When an O vacancy holding two H (charge +1; as two H on metals; the missing O was bonded to 2 In and 2 Zn; nearest metals Zn at 2.1 Å, In at 2.3 Å, In at 2.5 Å, In at 3.0 Å and Zn at 3.3 Å) in amorphous indium zinc oxide with an atomic In:Zn ratio of 2:1 is calculated with LAK on r²SCAN geometries (remark: not checked against measurements; a learned potential made the glass; the structure isn't a minimum in HSE06; this form is never the stable one in HSE06), the spin participation ratio (as a fraction of a cell of about 170 atoms) is 0.157.

When interstitial H (charge 0; as H on metal; nearest metals Ga at 1.8 Å, In at 2.0 Å, Zn at 2.4 Å, In at 2.5 Å and Ga at 2.8 Å) in amorphous indium gallium zinc oxide with an atomic ratio of In:Ga:Zn = 3:2:1 is calculated with LAK on r²SCAN geometries (remark: not checked against measurements; a learned potential made the glass; the structure isn't a minimum in HSE06; this form is never the stable one in HSE06), the spin participation ratio (as a fraction of a cell of about 170 atoms) is 0.075.